Calculated properties

According to DFT (r2SCAN), La3Pt2Au4 [C2/m, No. 12] has a ρ × λ (worst axis) of 26.7 ×10⁻¹⁶ Ω m². At the DFT (r2SCAN) level, Sc2Zn7 [Cmcm, No. 63] shows a ρ × λ (worst axis) of 27.2 ×10⁻¹⁶ Ω m². At the DFT (r2SCAN) level, Y4Mg3Ag [P4/mmm, No. 123] shows a ρ × λ (worst axis) of 18.9 ×10⁻¹⁶ Ω m² and a current spin polarisation P of -6 %. According to DFT (r2SCAN), Hf2PtAl3 [R-3m, No. 166] has a ρ × λ (worst axis) of 40.2 ×10⁻¹⁶ Ω m². According to DFT (r2SCAN), BaNi6As2 [P4/mmm, No. 123] has a ρ × λ (worst axis) of 37.6 ×10⁻¹⁶ Ω m² and a current spin polarisation P of 47 %. At the DFT (r2SCAN) level, Ni3Pd5 [P4/mmm, No. 123] shows a ρ × λ (worst axis) of 10.7 ×10⁻¹⁶ Ω m² and a current spin polarisation P of 37 %. At the DFT (r2SCAN) level, Nb3FeRu2 [Cmmm] shows a ρ × λ (worst axis) of 22.9 ×10⁻¹⁶ Ω m². According to DFT (r2SCAN), V2CrNi9 [P4/mmm, No. 123] has a ρ × λ (worst axis) of 37.7 ×10⁻¹⁶ Ω m² and a current spin polarisation P of 29 %. According to DFT (r2SCAN), Ca2Pd6P [R-3m] has a ρ × λ (worst axis) of 24.0 ×10⁻¹⁶ Ω m². At the DFT (r2SCAN) level, Zr2CrNi9 [P4/mmm, No. 123] shows a ρ × λ (worst axis) of 43.9 ×10⁻¹⁶ Ω m² and a current spin polarisation P of -17 %. According to DFT (r2SCAN), ScNi2Al3 [P6/mmm, No. 191] has a ρ × λ (worst axis) of 19.6 ×10⁻¹⁶ Ω m². At the DFT (r2SCAN) level, Ag4Au8In [Pmm2, No. 25] shows a ρ × λ (worst axis) of 16.9 ×10⁻¹⁶ Ω m².